Al4GaInSb2As4 (space group Cm) was studied in M06, where its calculated energy band gap equals 1.64 eV.

Within r2SCAN, Cd4MgSeTe4 (space group Cm) is found to have a formation enthalpy of -0.69 eV atom⁻¹.

A Sn_Ni center in NiBa3O4 (space group R-3c) (sublattice concentration 1/4) was studied in rMS-RPBEl, where its total magnetic moment per cell equals 6 μ_B and its maximum local spin moment equals 1.406 μ_B.

Ru3IrO8 (space group R-3) was studied in MACE-MPA-0 (machine-learned potential), where its transverse sound velocity vt of the polycrystalline aggregate equals 3.683 km s⁻¹ and its Debye temperature ΘD from the average sound velocity equals 568.1 K.

A neutral N vacancy in Ti4ZnN2 (space group Cmcm) (42-atom cell) was studied in PBEsol, where its electronic DOS in a window of about ±0.4 eV centered on the Fermi energy equals 0.519 states/eV per atom.

A neutral Ga vacancy (site 3 of 6) in Ga6NP5 (space group P3m1) (48-atom cell) was studied in r2SCAN, where its mean outward displacement of first-shell atoms from the defect site equals -0.117 Å and its displacement d_max of the most displaced host atom equals 0.159 Å.

Sn2VSe6 (space group R-3) was studied in TM (remark: not the ground state; doubtful: it includes the strain energy of another functional's geometry), where its formation enthalpy equals -0.47 eV atom⁻¹.

The (001) surface of PdCoY4 (space group C2/c) (7.6 Å thick film) was studied in r2SCAN, where its ⟨dNN⟩ equals 2.658 Å, its height difference between the highest and lowest nuclei in the film equals 5.713 Å and its minimum nearest-neighbour distance equals 2.524 Å.

Within PBEsol, InAl2As2Sb (space group I-4m2) is found to have a calculated energy band gap of 0.64 eV.

Ag2Pd6Ge (space group P-62m) was studied in r2SCAN, where its cell parameter a equals 7.520 Å and its lattice constant c equals 2.850 Å.

A B_i^{0} center in Zn2AgBa (space group R-3m) (32-atom cell, chemical potentials of the pure elements) was studied in r2SCAN, where its formation energy E_f equals 1.74 eV.

Within PBEsol, the (010) surface of SnPbSTe (space group P2_1/m) (8.6 Å thick film) (remark: doubtful: this method may have relaxed the cell to another structure than the given one) is found to have an electron affinity of 3.73 eV.

Within optPBE-vdW, the (100) surface of Pd2ZnIn2 (space group P4/mbm) (10.3 Å film) is found to have an electronic DOS in a window of about ±0.2 eV centered on the Fermi energy of 0.442 states/eV per atom.

A neutral Te interstitial in Ga8TeSe5S2 (space group Pm) (32-atom cell) was studied in r2SCAN+D3(BJ), where its displacement d_max of the most displaced host atom equals 0.643 Å.

A Sc_Ge^{0} center in In3FeSc3Ge2 (space group P31m) (27-atom supercell) was studied in r2SCAN, where its electronic DOS in a window of about ±0.4 eV centered on the Fermi energy equals 0.593 states/eV per atom.

A Zn_V^{0} center in Zn7V (space group Fm-3m) (vanadium-rich, 32 atoms/cell) was studied in HSE06 (remark: doubtful: it includes the strain energy of another functional's geometry), where its formation energy E_f equals 0.05 eV.